Ru2ZnO6 [P42/mnm], (101) surface, 8.1 Å film / HSE06 (remark: doubtful: it includes the strain energy of another functional's geometry) / surface energy 0.6 J/m2